| Crystal | Symmetry | Case | Functional | Result |
|---|---|---|---|---|
| yttrium thorium phosphide (YThP2) | R-3m | (10-14) surface plane | PET-MAD | transition-state energy for splitting H2 by a learned potential, which relaxed the structures 0.82 eV; energy of H2's fragments side by side by a learned potential, which relaxed the structures 0.36 eV |
| Mg5Ni2Si4 | C2/m | (100) surface | PET-MAD | transition-state energy for splitting H2 by a learned potential, which relaxed the structures 0.28 eV; energy of H2's fragments side by side by a learned potential, which relaxed the structures -0.07 eV |
| β-tungsten diphosphide | - | (010) surface plane | PET-MAD | transition-state energy for splitting H2 by a learned potential, which relaxed the structures 0.21 eV; adsorption energy of whole H2 by a learned potential, which relaxed the structures -0.09 eV; energy of H2's fragments side by side by a learned potential, which relaxed the structures -0.02 eV |
| lanthanum rhodium germanide (LaRh2Ge2) | I4/mmm | (001) surface plane | PET-MAD | transition-state energy for splitting H2 by a learned potential, which relaxed the structures 0.67 eV; adsorption energy of whole H2 by a learned potential, which relaxed the structures -0.06 eV; energy of H2's fragments side by side by a learned potential, which relaxed the structures 0.41 eV |